Relaxed structures from a DFT study of the aqueous cleavage of the Al-N bond of Al(OH)2(H2O)-NHAl(OH)2(H2O) (a cluster model of AlN) by NH2OH (by its O); 3 further explicit waters

They can include metastable forms and fragments. Learned potentials proposed many of the starting structures.

The products' complex (2 Al, 18 H, 2 N and 10 O atoms, singlet), relaxed in B3LYP-D4 in a continuum of water:
32
pbc="F F F"
O 2.26 0.741 -2.547
Al 0.778 0.489 -1.595
O -0.523 1.734 -1.561
O 0.542 -1.086 -0.761
N -0.146 -0.316 -3.234
Al -0.547 -0.48 2.464
O -0.216 1.169 1.936
O 0.979 -1.301 2.108
O -1.153 -0.667 4.093
O -1.927 -1.222 1.567
N -1.975 -1.331 0.176
O 1.569 1.339 0.026
O 3.321 -0.22 1.374
O -2.998 0.987 -0.987
H 2.989 1.178 -2.089
H -0.376 2.473 -0.956
H 0.94 -1.18 0.124
H -2.503 -0.522 -0.239
H 0.334 -1.15 -3.582
H -0.953 1.793 1.884
H 1.055 -2.23 2.368
H -0.603 -0.347 4.82
H -1.109 -0.6 -3.032
H 2.335 0.854 0.429
H -0.996 -1.321 -0.262
H -2.454 -2.206 -0.069
H 0.882 1.354 0.764
H -0.197 0.339 -4.018
H 3.75 0.222 2.123
H 2.505 -0.649 1.751
H -2.079 1.289 -1.259
H -3.485 0.865 -1.815

The reactants' complex (2 Al, 18 H, 2 N and 10 O atoms, singlet), relaxed in B3LYP-D4 in a continuum of water:
32
pbc="F F F"
O 0.895 1.219 -2.226
Al 1.61 0.044 -1.109
O 2.977 -0.801 -1.807
O 2.108 0.745 0.43
N 0.199 -1.16 -0.648
Al -1.492 -0.585 0.04
O -1.913 -1.83 1.217
O -1.351 0.958 0.88
O -2.548 -0.512 -1.364
O -0.041 1.051 3.053
N 1.068 0.218 2.84
O 0.083 -2.385 2.9
O -1.203 0.116 -3.672
O -0.711 2.967 -0.928
H 1.508 1.7 -2.8
H -1.156 1.735 0.307
H 1.524 0.426 1.894
H 2.92 1.268 0.463
H 0.593 -1.821 0.032
H -2.75 -1.745 1.694
H 2.909 -1.093 -2.726
H -3.384 -0.035 -1.282
H 0.652 -3.04 2.468
H -0.579 1.025 2.169
H 0.781 -0.796 2.887
H 1.745 0.409 3.588
H -0.68 -2.243 2.271
H 0.01 -1.736 -1.478
H -1.757 -0.133 -2.894
H -0.416 0.527 -3.246
H -0.13 2.361 -1.46
H -1.474 3.149 -1.497

A reactant or product on its own (9 H, 1 N and 4 O atoms, singlet), relaxed in B3LYP-D4 in a continuum of water:
14
pbc="F F F"
N 1.115 0.964 -0.287
O -0.113 1.286 0.287
O -1.863 -0.515 -0.574
O 0.485 -1.498 -1.626
O -0.102 0.459 2.823
H 1.844 0.825 0.431
H 1.049 0.082 -0.85
H 1.444 1.716 -0.911
H -2.189 -1.002 0.197
H -1.255 0.194 -0.202
H -0.446 -1.308 -1.351
H 0.473 -1.477 -2.595
H -0.321 -0.483 2.79
H -0.12 0.756 1.868

A reactant or product on its own (3 H, 1 N and 1 O atoms, singlet), relaxed in B3LYP-D4 in a continuum of water:
5
pbc="F F F"
N -0.035 0.002 -0.02
O 1.158 -0.065 0.681
H -0.455 0.946 0.005
H 0.081 -0.238 -1.019
H -0.749 -0.645 0.353
